DFT results

Crystal, Space group, Theory, Result
KNaTe, P4/nmm, HSE06, calculated least direct gap 2.87 eV
TlAgHgI4, No. 82, HSE06, calculated least direct gap 2.98 eV; density 4.98 g/cm³; energy above competing phases 27 meV/atom